First-principles data

With revTPSS, we obtain for AlTeS (P21/c) (remark: doubtful) a density of states within about 0.4 eV of the Fermi level of 0.192 states/eV per atom.
With vdW-DF-cx, we obtain for BaMgZnGa2 (I-4m2) a density of states within about 0.4 eV of the Fermi level of 0.471 states/eV per atom.
Calculations on Sc<sub>3</sub>Hf<sub>2</sub>ZrIr<sub>6</sub> (Cmmm) with HSE06 hybrid DFT yield a density of states within about 0.4 eV of the Fermi level of 0.338 states/eV per atom.
With WC, we obtain for Nb<sub>2</sub>Co<sub>5</sub>NiAl<sub>4</sub> (I4/mmm) a density of states within about 0.4 eV of the Fermi level of 0.584 states/eV per atom.
Calculations on the Y-Mn-Ga compound YMn3Ga9 (C2/m) (+1.5% uniaxial strain along [001]) with DFT (PBEsol) yield a density of states within about 0.4 eV of the Fermi level of 0.640 states/eV per atom, a spin polarisation near the Fermi level of -12.82 %, a largest spin moment on one atom of 1.780 μB, an energy relative to the unstrained cell of 1.324 meV/atom and a uniaxial stress, positive in tension of 1.792 GPa.
Calculations on Mo2NbVSe8 (Pmm2) with HSE06+D3(BJ) yield a density of states within about 0.4 eV of the Fermi level of 0.197 states/eV per atom, a spin polarisation near the Fermi level of -25.92 % and a largest spin moment on one atom of 1.137 μB.
With DFT-LDA, we obtain for Hf<sub>15</sub>Ru (Pm-3m) a density of states within about 0.4 eV of the Fermi level of 1.379 states/eV per atom.
Calculations on Zr<sub>2</sub>CrWTa<sub>4</sub>C<sub>8</sub> (P-1) (under biaxial strain of -1.5% in the (001) plane) with r2SCAN meta-GGA yield a density of states within about 0.4 eV of the Fermi level of 0.285 states/eV per atom, a spin polarisation near the Fermi level of -3.22 %, a largest spin moment on one atom of 2.309 μB, an energy relative to the unstrained cell of 10.38 meV/atom and a mean in-plane stress, positive in tension of -10.06 GPa.
Calculations on TaTiW<sub>2</sub>Co<sub>8</sub> (P3m1) with vdW-DF-cx yield a density of states within about 0.4 eV of the Fermi level of 1.483 states/eV per atom.
Calculations on TaV<sub>5</sub>Nb (P-1) with r2SCAN meta-GGA yield a density of states within about 0.4 eV of the Fermi level of 1.455 states/eV per atom.
With r2SCAN meta-GGA, we obtain for Ru<sub>2</sub>NiCuAl<sub>2</sub> (P4mm) (under uniaxial strain of -1% in the [100] direction) a density of states within about 0.4 eV of the Fermi level of 0.815 states/eV per atom, an energy relative to the unstrained cell of 0.557 meV/atom and a uniaxial stress, positive in tension of -1.519 GPa.
With r2SCAN+D3(BJ), we obtain for AgC2S2O6F6 (P-1) a density of states within about 0.4 eV of the Fermi level of 0.136 states/eV per atom.
Calculations on CaLaGdCu<sub>6</sub> (P6<sub>3</sub>/mmc) with HSE06 hybrid DFT yield a density of states within about 0.4 eV of the Fermi level of 0.493 states/eV per atom, a spin polarisation near the Fermi level of 4.72 % and a largest spin moment on one atom of 7.227 μB.
Calculations on CrAg<sub>2</sub> (I4/mmm) with MN15-L yield a density of states within about 0.4 eV of the Fermi level of 0.326 states/eV per atom and a largest spin moment on one atom of 4.101 μB.
Calculations on Ga3Al5N7P (P3m1) with HSE06 hybrid DFT yield a density of states within about 0.4 eV of the Fermi level of 0.043 states/eV per atom.
Calculations on Ca<sub>5</sub>Au<sub>2</sub> (C2/c) with DFT (PBEsol) yield a density of states within about 0.4 eV of the Fermi level of 0.829 states/eV per atom.
With optB88-vdW, we obtain for Si<sub>9</sub>C<sub>7</sub> (P3m1) (fixed Ge<sub>9</sub>C<sub>7</sub> cell) (remark: doubtful: a control may not isolate what it is meant to, or may not be quite as described) a density of states within about 0.4 eV of the Fermi level of 0.173 states/eV per atom.
Calculations on Sr<sub>3</sub>Ru<sub>2</sub>Se<sub>7</sub> (I4/mmm) with TPSS yield a density of states within about 0.4 eV of the Fermi level of 0.717 states/eV per atom.
Calculations on Sr<sub>3</sub>Zn<sub>6</sub>Ga<sub>3</sub>PbGe<sub>2</sub> (Fmm2) with r2SCAN meta-GGA yield a density of states within about 0.4 eV of the Fermi level of 0.243 states/eV per atom.
Calculations on Ti<sub>2</sub>MoCo<sub>6</sub>Ni<sub>3</sub> (R3m) with SCAN yield a density of states within about 0.4 eV of the Fermi level of 0.830 states/eV per atom.
Calculations on Sr3Sc2TiO9 (P-3m1) with DFT (PBEsol) yield a density of states within about 0.4 eV of the Fermi level of 0.669 states/eV per atom.
With PBEsol+SOC, we obtain for Nb<sub>2</sub>Sn<sub>2</sub>S<sub>7</sub>Se (P3m1) a density of states within about 0.4 eV of the Fermi level of 0.336 states/eV per atom.
With SCAN, we obtain for HfTa2VO8 (C222) a density of states within about 0.4 eV of the Fermi level of 0.292 states/eV per atom, a spin polarisation near the Fermi level of 83.38 % and a largest spin moment on one atom of 2.410 μB.
Calculations on Rh<sub>2</sub>AlInO<sub>8</sub> (P-1) with DFT (PBEsol) yield a density of states within about 0.4 eV of the Fermi level of 0.593 states/eV per atom.